Simulation summary

## a-InGaZnO4 (low density, 4.75 g/cc), O atom (neighbours Ga at 1.83 Å (which has 4 O), Ga at 1.96 Å (5 O), In at 2.10 Å (6 O)), defect-free, quenched sample 6, 1 eV broadening, energy scale calibrated to ZnO's measured peak
r²SCAN with a full core hole results
remark: not checked against measurements; a learned potential made the glass
oxygen K-edge photoabsorption cross section at peak 1 of 3: 0.94 Mb
maximum cross-section σ_max of O K-edge absorption peak 2 of 3: 0.95 Mb
σ_peak (O K-edge XAS, peak 3 of 3): 0.78 Mb

## a-In-Zn-O (cation ratio In:Zn = 1:1), O atom (neighbours Zn at 1.93 Å (which has 4 O), Zn at 2.04 Å (4 O), In at 2.21 Å (5 O), In at 2.47 Å (6 O); 2.46 Å from the defect) at an O vacancy (charge 0; the missing O was bonded to 2 In and 2 Zn; nearest metals Zn at 1.7 Å, In at 1.8 Å, In at 2.1 Å, Zn at 2.3 Å and Zn at 3.0 Å), 1 eV broadening, energy scale calibrated to ZnO's measured peak
r²SCAN with a full core hole results
remark: not checked against measurements; a learned potential made the glass
oxygen K-edge photoabsorption cross section at peak 1 of 2: 1.07 Mb
maximum cross-section σ_max of O K-edge absorption peak 2 of 2: 0.59 Mb

## amorphous In-Ga oxide (In:Ga = 2:1), O atom (neighbours Ga at 1.84 Å (which has 5 O), In at 2.10 Å (5 O), In at 2.52 Å (7 O), In at 2.57 Å (6 O)), defect-free, quenched sample 4, 1 eV broadening, energy scale calibrated to ZnO's measured peak
r²SCAN with half a core hole results
remark: not checked against measurements; a learned potential made the glass
oxygen K-edge photoabsorption cross section at peak 1 of 3: 1.14 Mb
maximum cross-section σ_max of O K-edge absorption peak 2 of 3: 1.01 Mb
σ_peak (O K-edge XAS, peak 3 of 3): 0.68 Mb

## a-In-Zn-O (cation ratio In:Zn = 1:2), O atom (neighbours Zn at 1.87 Å (which has 3 O), Zn at 1.99 Å (4 O), Zn at 2.00 Å (4 O), Zn at 2.03 Å (4 O); 2.8 Å from the defect) at an O vacancy (charge +2; the missing O was bonded to 1 In and 3 Zn; nearest metals Zn at 1.6 Å, Zn at 2.2 Å, Zn at 2.2 Å, In at 3.2 Å and In at 3.3 Å), 1 eV broadening, energy scale calibrated to ZnO's measured peak
LAK with a full core hole on r²SCAN geometries results
remark: not checked against measurements; a learned potential made the glass; includes a lasting rearrangement of the glass
oxygen K-edge photoabsorption cross section at peak 1 of 4: 0.99 Mb
maximum cross-section σ_max of O K-edge absorption peak 2 of 4: 0.91 Mb
σ_peak (O K-edge XAS, peak 3 of 4): 0.45 Mb
photoabsorption cross-section σ at O K-edge peak 4 of 4: 0.43 Mb

## a-In-Ga-O (cation ratio In:Ga = 1:2), O atom (neighbours Ga at 1.85 Å (which has 4 O), Ga at 1.90 Å (5 O), In at 2.13 Å (6 O)), defect-free, quenched sample 6, 1 eV broadening, energy scale calibrated to ZnO's measured peak
r²SCAN with a full core hole results
remark: not checked against measurements; a learned potential made the glass
oxygen K-edge photoabsorption cross section at peak 1 of 3: 1.42 Mb
maximum cross-section σ_max of O K-edge absorption peak 2 of 3: 0.82 Mb
σ_peak (O K-edge XAS, peak 3 of 3): 0.61 Mb

## amorphous mixed oxide of indium, gallium and zinc in the atomic proportions 3:2:1, O atom (neighbours Ga at 1.82 Å (which has 4 O), In at 2.08 Å (6 O), In at 2.14 Å (6 O)), defect-free, quenched sample 1, 1 eV broadening, energy scale calibrated to ZnO's measured peak
r²SCAN with a full core hole results
remark: not checked against measurements; a learned potential made the glass
oxygen K-edge photoabsorption cross section at peak 1 of 4: 0.89 Mb
maximum cross-section σ_max of O K-edge absorption peak 2 of 4: 0.75 Mb
σ_peak (O K-edge XAS, peak 3 of 4): 0.79 Mb
photoabsorption cross-section σ at O K-edge peak 4 of 4: 0.34 Mb

## amorphous Ga-Zn oxide (Ga:Zn = 2:1), O atom (neighbours Ga at 1.87 Å (which has 4 O), Ga at 1.87 Å (4 O), Ga at 2.07 Å (3 O); 3.14 Å from the defect) at an O vacancy (charge 0; the missing O was bonded to 3 Ga; nearest metals Ga at 1.4 Å, Ga at 1.5 Å, Ga at 2.8 Å, Ga at 3.4 Å and Ga at 3.6 Å), 1 eV broadening, energy scale calibrated to ZnO's measured peak
r²SCAN with a full core hole results
remark: not checked against measurements; a learned potential made the glass; includes a lasting rearrangement of the glass
O K-edge XANES peak cross-section (only peak): 1.31 Mb

## a-In-Zn-O (cation ratio In:Zn = 2:1), O atom (neighbours In at 2.10 Å (which has 5 O), In at 2.15 Å (3 O), In at 2.20 Å (6 O); 3.15 Å from the defect) at an O vacancy (charge 0; the missing O was bonded to 3 In; nearest metals In at 1.6 Å, In at 2.0 Å, In at 2.4 Å, Zn at 3.1 Å and In at 3.5 Å), 1 eV broadening, energy scale calibrated to ZnO's measured peak
LAK with a full core hole on r²SCAN geometries results
remark: not checked against measurements; a learned potential made the glass
oxygen K-edge photoabsorption cross section at peak 1 of 4: 1.01 Mb
maximum cross-section σ_max of O K-edge absorption peak 2 of 4: 0.64 Mb
σ_peak (O K-edge XAS, peak 3 of 4): 0.62 Mb
photoabsorption cross-section σ at O K-edge peak 4 of 4: 0.38 Mb